According to r²SCAN ΔSCF on r²SCAN+rVV10 geometries, a C atom (bonded to 3 H and N; one of 6 alike) of intact adsorbed HfCp(NMe2)3 on a-HfO2 with F coverage of 6.7 nm⁻² (adsorbed at an areal density of 0.84/nm²) (remark: not checked against measurements; one small patch, and a learned potential made the glass; the surface is metastable, as it has a lower form) has a C 1s core-level shift (CLS) from the C site with 3 H and one N as bonded neighbors in gas-phase Hf(C5H5)(NMe2)3 of 0.37 eV, an initial-state contribution to ΔE_B(C 1s), referenced to the C site with one N and 3 H neighbors in Hf(C5H5)(NMe2)3(g) of 1.50 eV and a screening part of the carbon 1s core-level shift measured from C with 3 H and one N as bonded neighbours in CpHf(NMe2)3 vapour of -1.13 eV.
At the PBEsol ΔSCF on r²SCAN+rVV10 geometries level, a C atom (in C12H28HfO4; bonded to H, O and 2 C; C-O 1.48 Å, C-C 1.51 Å) of reacted Hf(OiPr)4 (split into C9H21HfO3 (on O) and C3H7O (on Si)) on SiO2 (amorphous, 4.1 surface OH per nm²) (adsorbed at an areal density of 0.34/nm²) (remark: not checked against measurements; one small patch, and a learned potential made the glass; the surface is metastable, as it has a lower form; other products may be lower) shows a core-level C 1s binding-energy shift (relative to C bonded to H, O and 2 C in gaseous Hf(OiPr)4) of 0.29 eV.